First-principles data

| Crystal | Functional | Remark | Result |
|---|---|---|---|
| a-HfO$_{2}$ with a Cu overlayer | r2SCAN | a learned potential made the glass; this method failed a lab check: effective work function on HfO₂ | eWF 4.054 eV |
| tetragonal LaOCl(001)/cubic NiAl(110) stack | r2SCAN+rVV10 | an idealized interface; this method failed its lab check | clamped-ion interfacial 1/C 5.0 m²/F; additional equivalent oxide thickness (EOT) with clamped ions 1.7 Å |
| Si(111) with a Hf$_{3}$Si$_{2}$ overlayer, with interfacial Ga | r2SCAN with HSE06 band edges | this method failed its lab check | φ$_{Bn}$ 0.49 eV; φ$_{Bp}$ 0.63 eV |
| 3C-SiC(110) with a Lu overlayer | r2SCAN | - | interface energy per unit area 0.79 J/m2 |
| TiTe$_{2}$/ML arsenene contact | r2SCAN+rVV10 | - | work of adhesion W$_{adh}$ for rigid separation 0.238 J/m2; out-of-plane spacing between the 2D layer and the electrode 3.60 Å; WF of the contact 5.029 eV; vacuum-level shift ΔE$_{vac}$ upon sheet adsorption -0.149 eV |
| antifluorite Rh$_{2}$P(110)/tetragonal InGaSb$_{2}$(100) [zincblende (110)] stack | r2SCAN+rVV10 | - | shortest interfacial contact distance 2.57 Å; interfacial dipole shift 0.52 eV |
| film of CuAu(101) on PbF$_{2}$(111) | r2SCAN+rVV10 | this method failed a lab check: a work of adhesion's change between two substrates | ideal work of separation 0.63 J/m2; work of adhesion (capped at twice the metal surface energy) 0.63 J/m2; Young's contact angle 123 deg |
| a-HfSiO$_{4}$ with a crystalline Ag overlayer | r2SCAN with HSE06 band edges | a learned potential made the glass; doubtful | φ$_{Bp}$ 4.355 eV |